Ti2Sn2TeS3Se4 (P1); PBEsol; mean electron mass: 0.61 electron masses
Cs₂CaMgSb₂ (No. 115); mTASK; mean electron mass: 0.36 electron masses
In₂Ga₂AlAs₅ (No. 119); r²SCAN+rVV10; mean electron mass: 0.06 electron masses
CaZn₃SeTeS₂ (No. 25); HSE06; mean electron mass: 0.22 electron masses